At the r2SCAN meta-GGA level, a vacant Ti site complexed with C in an interstitial position in TiSi<sub>2</sub> in Cmcm (remark: not checked against measurements; only metastable, as the same atoms are lower as a pair) shows a relative formation energy of C (most stable site = 0) under extreme Ti-rich conditions, at which a native defect forms at no energy cost of 2.92 eV, a relative formation energy of C (most stable site = 0) under extreme Si-rich conditions, at which a native defect forms at no energy cost of 0.06 eV and an E<sub>f</sub> − E<sub>f</sub>,min for C sites at mid-range chemical potentials of 1.09 eV.

At the DFT (PBEsol) level, a vacant Sc site complexed with C in an interstitial position in ScSi in Cmcm (remark: not checked against measurements; only metastable, as the same atoms are lower as a pair) shows a relative formation energy of C (most stable site = 0) under extreme Sc-rich conditions, at which a native defect forms at no energy cost of 6.22 eV, a relative formation energy of C (most stable site = 0) under extreme Si-rich conditions, at which a native defect forms at no energy cost of 1.43 eV and an E<sub>f</sub> − E<sub>f</sub>,min for C sites at mid-range chemical potentials of 3.14 eV.

At the RPBE level, interstitial C in RhSi in P213 (remark: not checked against measurements) shows a relative formation energy of C (most stable site = 0) under extreme Si-rich conditions, at which a native defect forms at no energy cost of 0.41 eV.

According to r2SCAN meta-GGA, one extra C atom in Al<sub>2</sub>Pt in Fm-3m (having taken the site of one Pt, which it pushed off) (remark: not checked against measurements; a lower pair with a displaced host atom isn't counted) has a relative formation energy of C (most stable site = 0) under extreme Pt-rich conditions, at which a native defect forms at no energy cost of 0.00 eV, a relative formation energy of C (most stable site = 0) under extreme Al-rich conditions, at which a native defect forms at no energy cost of 1.41 eV and an E<sub>f</sub> − E<sub>f</sub>,min for C sites at mid-range chemical potentials of 0.67 eV.